crystal  space group  system  functional  result  observed
B20 ruthenium monosilicide  -  -0.75% (110) biaxial strain  MACE-MPA-0 (machine-learned potential)  elastic strain energy 1.981 meV per atom; mean biaxial stress (tension positive) -3.287 GPa  -
Al₅InN₆  P31m  -  PET-OMAD-S (machine-learned potential)  volume per atom 11.2 A^3/atom  -
NbAs  I41md  -  PET-MAD-S 1.6 (machine-learned potential)  elastic stiffness coefficient c44 91.50 GPa  -
Cu3Sb2P4  P-43m  -  MACE-MPA-0 (machine-learned potential)  longitudinal acoustic velocity (polycrystalline average) 4.240 km s⁻¹; transverse acoustic velocity v_T in polycrystalline form 1.849 km s⁻¹; Debye temperature Θ_D from the average sound velocity 223.3 K  -
KLiTa₂O₆  R3  uniaxially strained by +3% along [0001], zero transverse strain  GGA-PBE  reciprocal of the direction-averaged inverse hole effective mass 1.670 mₑ  -
Nb2CrN3  Immm  at 3 GPa  GGA-PBEsol  theoretical bandgap 0.00 eV  -
HfTiO4  P4/nbm  started as P4/nbm  GGA-PBEsol  lattice parameter a 5.042 Å; cell parameter along the c axis 4.858 Å; volumetric mass density 7.807 g cm⁻³; nearest-neighbor distance averaged over all atoms 1.915 Å; d_min(Ti–any atom) 1.862 Å  HfTiO4 (Pbcn): density 7.21 g/cm³
GeSiO₄  Cmmm  -  GGA-PBEsol  theoretical bandgap 3.12 eV  -
GeSi₄C₅  I4̄m2  +2.4% [110] uniaxial strain  GGA-PBEsol  volume per atom 10.8 A^3/atom  -
Zr₂TiCr₁₂Fe  P6̄m2  -  GGA-PBE  net spin moment 0.03 μ_B/atom  -
potassium hexachloromolybdate(IV)  Fm3̄m  -  GGA-PBEsol  density of states N(E) averaged over approximately E_F ± 0.2 eV 0.550 states/eV per atom; spin polarization P close to the Fermi level 100 %; maximum atom-resolved spin moment 1.610 μ_B  -
T′-lanthanum copper oxide  I4/mmm  +1.5% [100] uniaxial strain  GGA-PBEsol  elastic strain energy 1.370 meV per atom; uniaxial stress (+ tensile, − compressive) 2.243 GPa  -